First-principles data

rMS-RPBEl gives HfZr2(10-10) [P6/mmm] (thickness t = 8.6 Å) a work function φ of 3.1 eV.
r2SCAN+rVV10 gives Mn2Pd3(001) [I4/mmm] (thickness t = 15.5 Å) (remark: not the ground state) a work function φ of 4.7 eV.
r2SCAN predicts that Fe8Mn(100) [I4/mmm] (thickness t = 8.4 Å) (remark: doubtful) has a work function φ of 3.8 eV.
HSE06 predicts that a (100) film of CaGaSiZn2 (around 8 Å in thickness, indices relative to the ordered structure's axes, outermost Ca exchanged for Ba) has a work function φ of 3.4 eV.
HISS predicts that a (100) film of Ti2Pd2Ag (about 15 Å thick (on the ordered crystal's own axes)) (remark: doubtful: the cells may be in different spin or electronic states, so their differences needn't come from the stated change) has a work function φ of 4.1 eV.
v2-sregTM predicts that the (100) surface of ZrIr2In [I4/mmm] (4.3 Å film) has a work function φ of 4.1 eV.
optPBE-vdW predicts that CoMgO3(0001) [R-3] (thickness t = 9.0 Å) has a work function φ of 7.2 eV.
r2SCAN predicts that IrLa3Mg3Pd2(10-10) [P-62m] (thickness t = 13.0 Å) has a work function φ of 2.8 eV.
v2-sregTM gives the (010) surface of Sc2SbBi [Pbcm] (7.2 Å film) a work function φ of 4.6 eV.
PBEsol gives Cu2F6La(110) [C2/m] (thickness t = 11.1 Å) a work function φ of 5.1 eV.
LDA predicts that a sheet of PtSeTe [P-3m1] (3 layers) has a work function φ of 5.3 eV.
PBEsol predicts that GeIrMg(100) [P4/nmm] (thickness t = 6.1 Å) has a work function φ of 4.4 eV.
LDA predicts that the (311) surface of Cu3Ge [Pm-3m] (5.5 Å film) has a work function φ of 4.7 eV. Measurements on Cu3Ge (ε1 (orthorhombic), Pmmn) find a work function of 4.47 eV (film, epitaxial on c-plane sapphire, twinned, average over surface, KPFM).
PBEsol predicts that AgSi2SrZn(100) [I-4m2] (thickness t = 4.3 Å) has a work function φ of 3.6 eV.
AM05 gives Al2Nb3(100) [P4/mbm] (thickness t = 17.4 Å) a work function φ of 3.8 eV.
LDA gives AgBaSi(11-20) [P6_3/mmc] (thickness t = 6.6 Å) a work function φ of 2.7 eV.